First-principles data

In dangling bond (backed by two As and one O) with added OH near the interface of Al2O3 on In-terminated InAs(001), in InAs, 0.5 Å from the lower cation-terminated InAs(001)/Al2O3 interface (no. 2) by HSE (remark: one site in one model; shallow levels aren't counted; a lower structure may be missing; the passivant also bonds to other atoms) => equilibrium defect charge state across the full band gap of InAs 0.00 e
amorphous Ga2O3, O atom (bonded to 3 Ga; 2.19 Å from the defect) at an O vacancy with one H 2.5 Å away (charge -1; as H on metal; the missing O was bonded to 3 Ga; the metals nearest to the vacant site are Ga at 1.1 Å, Ga at 1.6 Å, Ga at 2.5 Å, Ga at 3.1 Å and Ga at 3.4 Å) by LAK on r2SCAN geometries (remark: such values missed their lab check; a learned potential made the glass; metals trap two of the electrons) => C_Q(¹⁷O) 6.25 MHz
Ga on Al's site near the interface of amorphous Al2O3 on amorphous In3GaZn2O8, 0.3 Å into the amorphous In3GaZn2O8 from interface 1, at a site bonded to 5 O by r²SCAN (remark: one site in one model; shallow levels aren't counted) => charge state stable throughout the band gap of amorphous In3GaZn2O8 0.00 e
CH2CH2OH adsorbed on Mo(110) precovered with 1.1 PhMe per nm², surface cell area 1.75 nm² by rev-vdW-DF2 => shortest interfacial C–Mo bond, adsorbate C to surface Mo 2.34 Å, shortest interfacial O–Mo bond, adsorbate O to surface Mo 2.25 Å, maximum C–H bond distance in the adsorbate 1.13 Å, internal C-C bond length of the adsorbate 1.51 Å, adsorbate C–O bond length 1.47 Å, adsorbate O–H bond length 0.98 Å
the third transition state in the aqueous cleavage of the Si-O bond of Si(NH2)(OH)2-OSiH3 (a cluster model of silicon oxynitride) by acid hydrolysis with H3O⁺, 3 further explicit waters, etchant at 1 mol/L, associative path; at this point: H transfer by B3LYP-D4/C-PCM => imaginary-mode frequency νi (magnitude) 407 cm-1
rutile cell of 16 TiO2 formula units in which 1 Pb and 2 Ta occupy Ti sites, most stable configuration found, cell and ions fully relaxed, P1 symmetry, ideal rutile axes (a ≤ b) by GGA-PBEsol (remark: the same calculation in PBEsol on the r2SCAN+rVV10 structure missed its lab check; the rutile cell can't hold a distortion that may lower it; the gap is narrow, which makes responses unsure) => optical dielectric constant along the a axis 7.24, b-axis optical permittivity 7.26, ε∞ along c 8.40
amorphous In-Ga-Zn oxide (In:Ga:Zn = 4:1:1), O atom (bonded to 2 In and 1 Ga; 3.13 Å from the defect) at an O vacancy (charge 0; the missing O was bonded to 2 In, 1 Ga and 1 Zn; nearest metals Zn at 1.7 Å, Ga at 1.7 Å, In at 2.4 Å, In at 2.4 Å and Ga at 3.3 Å) by LAK on r2SCAN geometries (remark: such values missed their lab check; a learned potential made the glass) => C_Q(¹⁷O) 5.16 MHz
Pmc21 MgZnO2 doped with 2.6×10^21 cm^-3 Nb on Zn sites (12.5% substitution), ordered alloy host, neutral dopants in a periodic supercell, lattice fixed at undoped r2SCAN values, Cs site, without spin-orbit coupling by LAK on r2SCAN geometries (remark: not checked against measurements; the host is distorted throughout the cell; another form is close in energy, and other methods may prefer it) => centroid of the majority-spin Nb d resonance in the conduction band, measured from the valence band maximum 5.00 eV, E_min(Nb d, majority spin, CB) − E_VBM 4.21 eV, top of the Nb d level in the majority-spin channel of the conduction band above the valence band maximum 5.54 eV, occupancy of the Nb d level in the conduction band, majority spin 0.0 %, Nb contribution to the Nb d level in the conduction band, majority-spin channel 63 %